Computed values

According to r2SCAN meta-GGA, the 24 Ga atoms in a-InGaZnO<sub>4</sub> at a low density of 5.24 g/cm³ (quenched sample no. 5, free of defects) (remark: such values missed their lab check; a learned potential made the glass) has an all-site mean magnitude of C_Q (eQV_zz/h) for ⁷¹Ga of 14.8 MHz and a ⟨abs(C_Q)⟩ of ⁷¹Ga over the 23 sites with 4 Ga–O bonds each of 14.9 MHz.

According to LAK on r2SCAN geometries, the 24 Ga atoms in amorphous In-Ga-Zn oxide (In:Ga:Zn = 3:2:1) (defect-free, quenched sample 2) (remark: such values missed their lab check; a learned potential made the glass) has an all-site mean magnitude of C_Q (eQV_zz/h) for ⁷¹Ga of 17.1 MHz, a ⟨abs(C_Q)⟩ of ⁷¹Ga over the 16 sites with 4 Ga–O bonds each of 19.4 MHz and a ⟨abs(C_Q)⟩ of ⁷¹Ga over the 6 sites with 5 Ga–O bonds each of 14.5 MHz.

According to LAK on r2SCAN geometries, the 12 Ga atoms in amorphous Ga-Zn oxide (Ga:Zn = 1:5) (defect-free, quenched sample 1) (remark: such values missed their lab check; a learned potential made the glass) has an all-site mean magnitude of C_Q (eQV_zz/h) for ⁷¹Ga of 17.1 MHz and a ⟨abs(C_Q)⟩ of ⁷¹Ga over the 11 sites with 4 Ga–O bonds each of 17.8 MHz.

At the r2SCAN meta-GGA level, the 36 Ga atoms in a-InGaZnO (In:Ga:Zn = 2:3:1) (quenched sample no. 1, free of defects) (remark: such values missed their lab check; a learned potential made the glass) shows an all-site mean magnitude of C_Q (eQV_zz/h) for ⁷¹Ga of 16.1 MHz, a ⟨abs(C_Q)⟩ of ⁷¹Ga over the 27 sites with 4 Ga–O bonds each of 16.4 MHz and a ⟨abs(C_Q)⟩ of ⁷¹Ga over the 9 sites with 5 Ga–O bonds each of 15.3 MHz.

According to LAK on r2SCAN geometries, the 28 Ga atoms in a-InGaZnO (In:Ga:Zn = 2:2:1) (quenched sample no. 3, free of defects) (remark: such values missed their lab check; a learned potential made the glass) has an all-site mean magnitude of C_Q (eQV_zz/h) for ⁷¹Ga of 17.1 MHz, a ⟨abs(C_Q)⟩ of ⁷¹Ga over the 18 sites with 4 Ga–O bonds each of 18.0 MHz and a ⟨abs(C_Q)⟩ of ⁷¹Ga over the 10 sites with 5 Ga–O bonds each of 15.6 MHz.

At the LAK on r2SCAN geometries level, the 16 Ga atoms in amorphous In-Ga-Zn oxide (In:Ga:Zn = 4:2:3) (defect-free, quenched sample 6) (remark: such values missed their lab check; a learned potential made the glass) shows an all-site mean magnitude of C_Q (eQV_zz/h) for ⁷¹Ga of 16.0 MHz, a ⟨abs(C_Q)⟩ of ⁷¹Ga over the 10 sites with 4 Ga–O bonds each of 17.5 MHz and a ⟨abs(C_Q)⟩ of ⁷¹Ga over the 6 sites with 5 Ga–O bonds each of 13.4 MHz.

According to HSE06 on r2SCAN geometries, the 8 Ga atoms in a-InGaZnO (In:Ga:Zn = 5:1:3) (quenched sample no. 3, free of defects) (remark: such values missed their lab check; a learned potential made the glass) has an all-site mean magnitude of C_Q (eQV_zz/h) for ⁷¹Ga of 14.9 MHz, a ⟨abs(C_Q)⟩ of ⁷¹Ga over the 4 sites with 4 Ga–O bonds each of 12.7 MHz and a ⟨abs(C_Q)⟩ of ⁷¹Ga over the 4 sites with 5 Ga–O bonds each of 17.1 MHz.

According to r2SCAN with semicore states, the 48 Ga atoms in a-In-Ga-O (cation ratio In:Ga = 1:2) (quenched sample no. 2, free of defects) (remark: such values missed their lab check; a learned potential made the glass) has an all-site mean magnitude of C_Q (eQV_zz/h) for ⁷¹Ga of 18.2 MHz, a ⟨abs(C_Q)⟩ of ⁷¹Ga over the 29 sites with 4 Ga–O bonds each of 18.5 MHz, a ⟨abs(C_Q)⟩ of ⁷¹Ga over the 14 sites with 5 Ga–O bonds each of 15.8 MHz and a ⟨abs(C_Q)⟩ of ⁷¹Ga over the 5 sites with 6 Ga–O bonds each of 23.7 MHz.